* C9H10N2OS (space group P21): r²SCAN+rVV10 shifted to the HSE06 gap refractive index at 589 nm (along b) 1.75, refractive index at 589 nm (at 29° from c) 1.84, refractive index at 589 nm (at 44° from a) 1.94
* K2NaIrO4 (space group I-4): r²SCAN shifted to the HSE06 gap refractive index at 589 nm (across c) 2.06, refractive index at 589 nm (along c) 1.49
* LaGeBO5 (space group P31): r²SCAN shifted to the HSE06 gap refractive index at 589 nm (across c) 1.81, refractive index at 589 nm (along c) 1.84 [observed: LaGeBO5 (phase not stated): refractive index 1.8012 (single crystal, at 1152.4 nm, in the basal plane, 296 K, undoped), refractive index 1.8558 (single crystal, at 632.8 nm, along c, 296 K, undoped)]
* LaPd2H3 (space group Cc): r²SCAN shifted to the HSE06 gap refractive index at 589 nm (at 5° from a) 3.00, refractive index at 589 nm (along b) 3.08, refractive index at 589 nm (nearly perpendicular to the ab plane) 4.83